{"compound": "the reaction SiH2I2* → SiH2I* + I* on Si-terminated tetragonal MoSi2(112) precovered with 14.5 F per nm²", "system": "1.24 nm² cell", "method": "harmonic transition-state theory on optB88-vdW//rev-vdW-DF2", "remark": "the same calculation in rev-vdW-DF2 missed its lab check on clean surfaces' barriers; the surface itself rearranges; the layer rearranges into a higher form than its reference, and a lower one may exist; the layer has a lower arrangement that the search missed; may include a further rebuilding of the surface; only an estimate, as no saddle converged", "log₁₀(k_−1/s⁻¹), reverse step, per site with θ = 1 for each reacting adsorbate, T = 300 °C": -25.9}
{"compound": "the reaction SiH3CH3* → CH3* + SiH3* on Si-terminated PtSi(011) (axes b < a < c) precovered with 5.1 F per nm²", "system": "1.58 nm² cell", "method": "harmonic transition-state theory on rev-vdW-DF2", "remark": "this method missed its lab check on clean surfaces' barriers; the surface itself rearranges; the layer rearranges into a higher form than its reference, and a lower one may exist", "log₁₀(k_−1/s⁻¹), reverse step, per site with θ = 1 for each reacting adsorbate, T = 300 °C": -4.7}
{"compound": "CH3CH2I* dissociation to CH3CHI* + H* on PF3/Ir(111) with 2.9 PF3 species/nm²", "system": "1.03 nm² cell", "method": "harmonic transition-state theory on r2SCAN+rVV10//rev-vdW-DF2", "remark": "the same calculation in rev-vdW-DF2 missed its lab check on clean surfaces' barriers; an adsorbed state may be short-lived; further bonds break past the saddle", "log₁₀(k_−1/s⁻¹), reverse step, per site with θ = 1 for each reacting adsorbate, T = 300 °C": 5.4}
{"compound": "the reaction SiH2Cl2* → SiH2Cl* + Cl* on Si-terminated Mo3Si(110) precovered with 3.7 PF3 per nm²", "system": "1.35 nm² cell", "method": "harmonic transition-state theory on r2SCAN+rVV10//rev-vdW-DF2", "remark": "the same calculation in rev-vdW-DF2 missed its lab check on clean surfaces' barriers; the layer rearranges into a higher form than its reference, and a lower one may exist", "log₁₀(k_−1/s⁻¹), reverse step, per site with θ = 1 for each reacting adsorbate, T = 300 °C": 6.2, "log₁₀ of the reaction probability per gas-surface collision at 300 °C, without blocking by the layer": -1.4}
{"compound": "reaction Pt(CH3)2(cod)* → Pt(cyclo[CH2CH2CHCHCH2CHCHCH])(CH3)2* + H* on Pt(111)", "system": "cod: 1,5-cyclooctadiene", "method": "harmonic transition-state theory on r2SCAN+rVV10//rev-vdW-DF2", "remark": "the same calculation in rev-vdW-DF2 missed its lab check on barriers; an adsorbate's ring lies on the surface, and has nearly left its metal; it probably has a faster way to split", "log₁₀(k_−1/s⁻¹), reverse step, per site with θ = 1 for each reacting adsorbate, T = 300 °C": 3.0}
{"compound": "the reaction Ni(tmeda)Cl* + Al(CH3)2Cl2* → Ni(tmeda)(CH3)Cl* + Al(CH3)Cl2* on Al-terminated NiAl(100)", "system": "tmeda: tetramethylethylenediamine", "method": "harmonic transition-state theory on r2SCAN+rVV10//rev-vdW-DF2", "remark": "the same calculation in rev-vdW-DF2 missed its lab check on barriers; a bond is so stretched that an adsorbate may be little more than its pieces", "log₁₀(k_−1/s⁻¹), reverse step, per site with θ = 1 for each reacting adsorbate, T = 300 °C": -1.0}
{"compound": "reaction Co(tmeda)Cl* + AlH3Cl* → CoH(tmeda)Cl* + AlH2Cl* on Al/Co-terminated CoAl(110)", "system": "tmeda: tetramethylethylenediamine", "method": "harmonic transition-state theory on RPBE//rev-vdW-DF2", "remark": "the program warned about an electronic state; only an estimate, as no saddle converged", "log₁₀(k_−1/s⁻¹), reverse step, per site with θ = 1 for each reacting adsorbate, T = 300 °C": 3.9}
{"compound": "Si3H8* + I* → SiH3SiH2SiH2* + HI* at the Si-terminated (10-12) facet of NbSi2 with 5.2 I per nm² already preadsorbed", "system": "1.53 nm² cell", "method": "harmonic transition-state theory on rev-vdW-DF2", "remark": "this method missed its lab check on clean surfaces' barriers; the layer rearranges into a higher form than its reference, and a lower one may exist; the barrier may be too high, as the path starts above the reactants' lowest state; the surface itself rearranges", "log₁₀(k_−1/s⁻¹), reverse step, per site with θ = 1 for each reacting adsorbate, T = 300 °C": 0.9}
{"compound": "reaction Ta(NH2)Cp(CO)2* → TaCp(CO)2* + NH2* on N-terminated ε-TaN(10-11)", "method": "harmonic transition-state theory on RPBE//rev-vdW-DF2", "remark": "a pose with a barely broken bond is lower; further bonds break past the saddle", "log₁₀(k_−1/s⁻¹), reverse step, per site with θ = 1 for each reacting adsorbate, T = 300 °C": 1.9}
{"compound": "CH3OH* dissociation to CH2OH* + H* on N(CH3)2/Mo(321) with 3.6 N(CH3)2 species/nm²", "system": "1.11 nm² cell", "method": "harmonic transition-state theory on RPBE//rev-vdW-DF2", "log₁₀(k_−1/s⁻¹), reverse step, per site with θ = 1 for each reacting adsorbate, T = 300 °C": 4.8, "log₁₀ of the reaction probability per gas-surface collision at 300 °C, without blocking by the layer": -17.9}
{"compound": "SiH3CH3* → SiH2CH3* + H* on Co/Si-terminated CoSi(100) with 3.4 preadsorbed CH2CHCH2 per nm²", "system": "1.17 nm² cell", "method": "harmonic transition-state theory on RPBE//rev-vdW-DF2", "remark": "the layer rearranges into a higher form than its reference, and a lower one may exist; the barrier may be too high, as the path starts above the reactants' lowest state", "log₁₀(k_−1/s⁻¹), reverse step, per site with θ = 1 for each reacting adsorbate, T = 300 °C": 12.0}
{"compound": "the reaction CH3OH* → CH2OH* + H* on Ru(0001) precovered with 2.5 acac per nm²", "system": "1.59 nm² cell, acac: acetylacetonate", "method": "harmonic transition-state theory on RPBE//rev-vdW-DF2", "remark": "the barrier may be too high, as the path starts above the reactants' lowest state", "log₁₀(k_−1/s⁻¹), reverse step, per site with θ = 1 for each reacting adsorbate, T = 300 °C": 5.9, "log₁₀ of the reaction probability per gas-surface collision at 300 °C, without blocking by the layer": -9.9}
{"compound": "the reaction Cu(CH3CH(CH2)CH3)* + H* → Cu* + CH3CH(CH3)CH3* on Al/Cu-terminated θ-CuAl2(101)", "method": "harmonic transition-state theory on r2SCAN+rVV10//rev-vdW-DF2", "remark": "the same calculation in rev-vdW-DF2 missed its lab check on barriers; the barrier may be far too high, as the path may not begin at the reactant's lowest pose; the path may not begin at the reactant's pose", "log₁₀(k_−1/s⁻¹), reverse step, per site with θ = 1 for each reacting adsorbate, T = 300 °C": 1.1}
{"compound": "elementary step Zn(C2H5)Cl* + * → Zn(C2H5)* + Cl* on Ni(111)", "method": "harmonic transition-state theory on RPBE//rev-vdW-DF2", "remark": "no saddle, as the path falls straight to the products; a reactant or product has no intact minimum", "log₁₀(k_−1/s⁻¹), reverse step, per site with θ = 1 for each reacting adsorbate, T = 300 °C": 8.1}
{"compound": "reaction Al(C2H5)(MeCp)* → Al(C2H5)* + (MeCp)* on Al-terminated D023-ZrAl3(110)", "method": "harmonic transition-state theory on RPBE//rev-vdW-DF2", "remark": "no saddle, as the path falls straight to the products", "log₁₀(k_−1/s⁻¹), reverse step, per site with θ = 1 for each reacting adsorbate, T = 300 °C": 7.9}
{"compound": "the reaction Ru(PF3)2* → Ru(PF3)* + PF3* on Ru/Si-terminated CsCl-type RuSi(110) precovered with 14.4 Si per nm²", "system": "0.97 nm² cell", "method": "harmonic transition-state theory on optB88-vdW//rev-vdW-DF2", "remark": "the same calculation in rev-vdW-DF2 missed its lab check on clean surfaces' barriers; an adsorbed state may be short-lived; the barrier may be too high, as the path starts above the reactants' lowest state; the surface itself rearranges", "log₁₀(k_−1/s⁻¹), reverse step, per site with θ = 1 for each reacting adsorbate, T = 300 °C": 1.6}
{"compound": "SiIN(CH3)2* dissociation to SiN(CH3)2* and I* on C54-phase TiSi2(131) with mixed Si/Ti termination (indexed with a < b < c)", "method": "harmonic transition-state theory on rev-vdW-DF2", "remark": "this method missed its lab check on barriers", "log₁₀(k_−1/s⁻¹), reverse step, per site with θ = 1 for each reacting adsorbate, T = 300 °C": 5.9}
{"compound": "Mo(NH)(CO)3* → Mo(CO)3* + NH* on the Mo/N-terminated β-Mo2N(001) surface", "method": "harmonic transition-state theory on optB88-vdW//rev-vdW-DF2", "remark": "the same calculation in rev-vdW-DF2 missed its lab check on barriers; a ligand is bound by another atom than usual", "log₁₀(k_−1/s⁻¹), reverse step, per site with θ = 1 for each reacting adsorbate, T = 300 °C": 9.4}
{"compound": "the reaction Si2H6* → SiH3SiH2* + H* on Rh(211) precovered with 5.6 Cl per nm²", "system": "1.07 nm² cell", "method": "harmonic transition-state theory on r2SCAN+rVV10//rev-vdW-DF2", "remark": "the same calculation in rev-vdW-DF2 missed its lab check on clean surfaces' barriers; a bond is so stretched that an adsorbate may be little more than its pieces; an adsorbed state may be short-lived; the saddle has no imaginary mode on a rigid slab; the saddle is mainly another motion than the bond's breaking; the slab's lower magnetic state isn't used", "log₁₀(k_−1/s⁻¹), reverse step, per site with θ = 1 for each reacting adsorbate, T = 300 °C": -10.3}
{"compound": "reaction AlH(CH3)2* → AlH(CH3)* + CH3* on Al/Sc-terminated Al3Sc(111) precovered with 2.5 (MeCp) per nm²", "system": "2.03 nm² cell", "method": "harmonic transition-state theory on rev-vdW-DF2", "remark": "this method missed its lab check on clean surfaces' barriers; the surface itself rearranges; may include a further rebuilding of the surface", "log₁₀(k_−1/s⁻¹), reverse step, per site with θ = 1 for each reacting adsorbate, T = 300 °C": 7.0, "log₁₀ of the reaction probability per gas-surface collision at 300 °C, without blocking by the layer": -0.5}
{"compound": "SiH3Cl(a) → SiH3(a) + Cl(a) on Si-terminated t-WSi2(112) predosed to a coverage of 12.9 O atoms/nm²", "system": "1.24 nm² cell", "method": "harmonic transition-state theory on optB88-vdW//rev-vdW-DF2", "remark": "the same calculation in rev-vdW-DF2 missed its lab check on clean surfaces' barriers; the surface itself rearranges; may include a further rebuilding of the surface", "log₁₀(k_−1/s⁻¹), reverse step, per site with θ = 1 for each reacting adsorbate, T = 300 °C": -5.3, "log₁₀ of the reaction probability per gas-surface collision at 300 °C, without blocking by the layer": -12.8}
{"compound": "the reaction HCHO* → HCO* + H* on Al/Ru-terminated RuAl(110)", "method": "harmonic transition-state theory on optB88-vdW//rev-vdW-DF2", "remark": "the same calculation in rev-vdW-DF2 missed its lab check on barriers", "log₁₀(k_−1/s⁻¹), reverse step, per site with θ = 1 for each reacting adsorbate, T = 300 °C": 7.6, "log10 of the reactive sticking probability at 300 °C": 0.0}
{"compound": "elementary step AlHCl2* + * → AlCl2* + H* on Co(0001)", "method": "harmonic transition-state theory on r2SCAN+rVV10//rev-vdW-DF2", "remark": "the same calculation in rev-vdW-DF2 missed its lab check on barriers; no saddle, as the path falls straight to the products", "log₁₀(k_−1/s⁻¹), reverse step, per site with θ = 1 for each reacting adsorbate, T = 300 °C": 7.6, "log10 of the reactive sticking probability at 300 °C": 0.0}
{"compound": "SiHCl3* → SiHCl2* + Cl* on NiSi(111) (Ni/Si-terminated) with 1.3 nm⁻² of preadsorbed N,N'-diisopropylacetamidinate", "system": "1.54 nm² cell, iPr-amd: N,N'-diisopropylacetamidinate", "method": "harmonic transition-state theory on RPBE//rev-vdW-DF2", "remark": "a lower path, on which other bonds change too, may exist", "log₁₀(k_−1/s⁻¹), reverse step, per site with θ = 1 for each reacting adsorbate, T = 300 °C": -8.1, "log₁₀ of the reaction probability per gas-surface collision at 300 °C, without blocking by the layer": -22.6}